- O-covered TiN(111) (1 ML O in the sites the next N layer would occupy), 1/3 of the O carrying H, reaction OH* + AcOH → OAc* + H2O (AcOH = acetic acid), 0.93 nm² surface unit cell, gas-phase pressure of 10 Pa: transition-state theory on r2SCAN+rVV10 (remark: this method missed its lab check on sticking probabilities; a lower path may exist; the saddle may be that of another motion) Arrhenius parameter E_a for the rate constant from the adsorbed state at 250 °C 2.57 eV, log10 of the prefactor of the reaction from the adsorbed state in s⁻¹ at 250 °C 12.2, log k (base 10, k in s⁻¹) for the surface reaction from the adsorbed state at 250 °C -12.5, log10 of the rate constant of the reverse reaction in s⁻¹ at 250 °C -10.0, log10 of the reaction probability per impingement at T = 250 °C -21.1
- clean Mo(110) surface, reaction Hf(NEtMe)4 → C12H31HfN4* + H* (by C-H scission; Hf(NEtMe)4 = tetrakis(ethylmethylamido)hafnium), 1.12 nm² surface unit cell, gas-phase pressure of 10 Pa: transition-state theory on rev-vdW-DF2//r2SCAN+rVV10 (remark: this method missed its lab check on sticking probabilities; crowded by its periodic images) Arrhenius parameter E_a for the rate constant from the adsorbed state at 250 °C 0.32 eV, log k (base 10, k in s⁻¹) for the surface reaction from the adsorbed state at 250 °C 10.3, log10 of the rate constant of the reverse reaction in s⁻¹ at 250 °C 5.2, log10 of the reaction probability per impingement at T = 250 °C 0.0
- dried amorphous SiO2, with strained, exposed Si and 1.4 free OH per nm², reaction PCl3 → PCl2* + Cl* (opening one of the surface's Si-O bonds), 1.45 nm² cell, gas at 10 Pa: transition-state theory on HSE06-D3(BJ)//r2SCAN+rVV10 (remark: r2SCAN+rVV10 missed its lab check on sticking probabilities; one patch of a glass that a learned potential made; the slab has a lower form) Arrhenius parameter E_a for the rate constant from the adsorbed state at 250 °C 0.45 eV, log k (base 10, k in s⁻¹) for the surface reaction from the adsorbed state at 250 °C 7.0, log10 of the rate constant of the reverse reaction in s⁻¹ at 250 °C -2.2, log10 of the forward rate per site in s⁻¹ at 250 °C, ignoring the reverse reaction 1.2
- bare Cu(111), reaction HfCp(NMe2)3 → C11H22HfN3* + H* (by C-H scission; HfCp(NMe2)3 = (cyclopentadienyl)tris(dimethylamido)hafnium) at a full inhibitor layer of benzotriazole (bound by benzotriazole → C6H4N3* + ½ H2; 4.7 per nm²), less one molecule per cell,, 1.48 nm² cell, gas at 10 Pa: transition-state theory on rev-vdW-DF2//r2SCAN+rVV10 (remark: not checked against measurements; the inhibitors move aside, over an unknown barrier; with estimated vibrations) Arrhenius parameter E_a for the rate constant from the adsorbed state at 250 °C 2.23 eV, log k (base 10, k in s⁻¹) for the surface reaction from the adsorbed state at 250 °C -8.7, log10 of the reaction probability per impingement at T = 250 °C -22.4
- Si(100)-(2×1), with one H on each dimer atom, carrying the product of MoO2Br2 → MoOBr2(H)* + O* (with what it took from the surface in brackets), reaction MoHOBr2* + H2 → MoH2OBr* + HBr, 1.18 nm² cell, gas at 10 Pa: transition-state theory on HSE06-D3(BJ)//r2SCAN+rVV10 (remark: not checked against measurements) Arrhenius parameter E_a for the rate constant from the adsorbed state at 250 °C 0.73 eV, log k (base 10, k in s⁻¹) for the surface reaction from the adsorbed state at 250 °C 2.6, log10 of the rate constant of the reverse reaction in s⁻¹ at 250 °C 7.8, common logarithm of k_des in s⁻¹ for the volatile product at 250 °C 12.6, log10 of the reaction probability per impingement at T = 250 °C -9.5
- OH-terminated amorphous Al₂O₃ (7.2 OH nm⁻²), reaction [C2F3O2]* + Mo(CO)6 → [C2F3O2]Mo(CO)5* + CO at a full inhibitor layer of CF3COOH (bound by CF3COOH + OH* → C2O2F3* + H2O; 3.6 per nm²), 1.11 nm² surface unit cell, gas-phase pressure of 10 Pa: transition-state theory on rev-vdW-DF2//r2SCAN+rVV10 (remark: not checked against measurements; an unconfirmed saddle; one patch of a glass that a learned potential made; the slab has a lower form; with estimated vibrations) Arrhenius parameter E_a for the rate constant from the adsorbed state at 250 °C 1.64 eV, log k (base 10, k in s⁻¹) for the surface reaction from the adsorbed state at 250 °C -3.0, log10 of the rate constant of the reverse reaction in s⁻¹ at 250 °C 8.7, log10 of the reaction probability per impingement at T = 250 °C -16.1
- clean W(110) surface, reaction HfCp(NMe2)3 → C11H22HfN3* + H* (by C-H scission; HfCp(NMe2)3 = (cyclopentadienyl)tris(dimethylamido)hafnium) at a full inhibitor layer of aniline (bound by aniline → C6H6N* + ½ H2; 2.0 per nm²), 1.48 nm² surface unit cell, gas-phase pressure of 10 Pa: transition-state theory on optB88-vdW//r2SCAN+rVV10 (remark: not checked against measurements; its electronic state is in doubt; with estimated vibrations) Arrhenius parameter E_a for the rate constant from the adsorbed state at 250 °C 0.59 eV, log k (base 10, k in s⁻¹) for the surface reaction from the adsorbed state at 250 °C 2.5
- amorphous WO₃ slab with a surface OH density of 4.1 per nm², modeling the native oxide on tungsten, reaction RuO4 → RuO4 (which only trades O with the surface, and is left with no bond to it), 1.46 nm² surface unit cell, gas-phase pressure of 10 Pa: transition-state theory on rev-vdW-DF2//r2SCAN+rVV10 (remark: this method missed its lab check on sticking probabilities; one patch of a glass that a learned potential made; the saddle covers only part of the step; the saddle may be that of another motion) Arrhenius parameter E_a for the rate constant from the adsorbed state at 250 °C 1.09 eV, log k (base 10, k in s⁻¹) for the surface reaction from the adsorbed state at 250 °C 1.1, log10 of the forward rate per site in s⁻¹ at 250 °C, ignoring the reverse reaction -6.7